## Al$_4$As$_3$Ge [P$\bar{4}$3m]
DFT (r2SCAN) results
volume per atom: 23 Å³/atom

## VO$_2$ (vanadium oxide) [P4$_2$nm], (110)-oriented surface
DFT (r2SCAN) results
E$_{vac}$ − E$_F$: 5.8 eV
lab value: VO2 (P21/c): work function = 4.81 eV

## Ge$_2$SbTe$_2$ [R3m]
hybrid DFT (HSE06) results
calculated energy band gap: 0.4 eV

## BGe$_3$Hf$_5$ [P6$_3$/mcm]
Meep, on r2SCAN results
wire-grid PER at 365 nm: 34.4 dB
optical transmission through the wire-grid polarizer (WGP) at 365 nm: 65 %

## Rb4CuCdSnAs [Pmma]
hybrid DFT (HSE06) results
calculated minimum direct band gap: 0.75 eV
calculated E$_g$ (with SOC): 0.76 eV

## AlAsO$_5$Si [C2/c], temperature: 300
Boltzmann equation in PET-MAD, on a structure that the potential relaxed and DFT didn't results
fractional four-phonon scattering rate Γ$_4$/Γ$_{tot}$ of heat-carrying phonons at 300 K from the Boltzmann transport equation (BTE) using an ML interatomic potential: 14.1 %
thermal-conductivity-weighted median phonon mean free path at 300 K from the BTE with a machine-learning interatomic potential: 10.6 nm
lattice thermal conductivity along the a axis at 300 K from the Boltzmann transport equation with a machine learning interatomic potential: 5.59 W/m·K
lattice thermal conductivity along the b axis at 300 K from the Boltzmann transport equation with a machine-learning potential: 7.56 W/m·K
κ$_L$ along c at 300 K (MLIP-BTE): 2.66 W/m·K

## CrZrV$_2$O$_6$ (chromium zirconium vanadium oxide) [Ibca]
r2SCAN, Reuss's bound at 300 K results
r2SCAN-calculated K$_{Reuss}$ at 300 K: 183.9 GPa

## ScAlO3 [P63/mmc]
hybrid DFT (HSE06) results
calculated minimum direct band gap: 6.31 eV
volumetric mass density: 3.86 g/cc
energy relative to competing phases: 23 meV atom⁻¹
lab value: ScAlO3 (perovskite, Pnma): density = 4.28 g/cm³